DFT results

With hybrid DFT (HSE06), we obtain for a pair made of a vacant C site and Ti at the Si position (VC–TiSi) in 4H-carborundum (4H polytype, charge +1, spin 1/2, on the hexagonal site of C and the quasi-cubic site of Si, about Cs symmetry, nucleus: C with 4 Si at 1.87 to 1.93 Å, 2.87 Å from the atom with the most spin) a principal ¹³C hyperfine coupling constant of smallest magnitude of 30.5 MHz, a middle principal component of the carbon-13 HFC tensor (ordered by magnitude) of 31.4 MHz, a largest-magnitude principal value of the ¹³C hyperfine tensor of 50.1 MHz and a core spin-polarisation contribution to the ¹³C Fermi contact term of -6.05 MHz.
Calculations on a pair made of an interstitial H atom and a vacancy (H<sub>i</sub>–Va<sub>C</sub>) in C (carbon) (#227) (charge -2, spin 1/2, about Cs symmetry, nucleus: C with 4 C at 1.48 to 1.55 Å, 1.48 Å from the atom with the most spin, mean of 2 alike, the lower in isotropic coupling's size of 2 such) with hybrid DFT (HSE06) yield a principal ¹³C hyperfine coupling constant of smallest magnitude of -12.8 MHz, a middle principal component of the carbon-13 HFC tensor (ordered by magnitude) of -15.2 MHz, a largest-magnitude principal value of the ¹³C hyperfine tensor of -15.6 MHz and a core spin-polarisation contribution to the ¹³C Fermi contact term of 1.79 MHz.